[r²SCAN] LaNi2Ga3 in #191: resistivity times mean free path along worst axis = 12.6 ×10⁻¹⁶ Ω m²
[r²SCAN] Ca3MgIn in #63: resistivity times mean free path along worst axis = 24.5 ×10⁻¹⁶ Ω m²
[r²SCAN] HfNb3V8 in #156: resistivity times mean free path along worst axis = 16.3 ×10⁻¹⁶ Ω m²
[r2SCAN+rVV10] Rb3Na2US6 in C2/m: resistivity times mean free path along worst axis = 92.3 ×10⁻¹⁶ Ω m², spin polarisation of current = -100 %
[r²SCAN] SrZn7Al5 in Imm2: resistivity times mean free path along worst axis = 19.0 ×10⁻¹⁶ Ω m²
[r²SCAN] Sc2Co4GaGe3 in P-4m2: resistivity times mean free path along worst axis = 29.5 ×10⁻¹⁶ Ω m²
[r²SCAN] ScNi2Al4 in #62: resistivity times mean free path along worst axis = 47.0 ×10⁻¹⁶ Ω m²
[r²SCAN] La2YAg in #99: resistivity times mean free path along worst axis = 135 ×10⁻¹⁶ Ω m²
[r2SCAN+rVV10] Au2SnTe3 in C2/m: resistivity times mean free path along worst axis = 79.5 ×10⁻¹⁶ Ω m²
[r²SCAN] La2MgCu3Ge4 in #115: resistivity times mean free path along worst axis = 35.4 ×10⁻¹⁶ Ω m²
[r²SCAN] Ca3MgPd4 in #123: resistivity times mean free path along worst axis = 19.2 ×10⁻¹⁶ Ω m²
[r²SCAN] Ba5Si6 in Cmmm: resistivity times mean free path along worst axis = 124 ×10⁻¹⁶ Ω m²